crystal; symmetry; system; theory; result
HfWO4(100) surface; P2_1; 9.8 Å thick layer; HSE03; conduction band minimum below the vacuum level 4.26 eV
ordered AlP0.5Sb0.5(11-20) surface; R3m; 8.3 Å thick layer; DFT-r2SCAN; "average nearest-neighbor distance ⟨dNN⟩ 2.419 Å; slab thickness between the outermost nuclei 7.245 Å; shortest interatomic distance d_min 2.322 Å"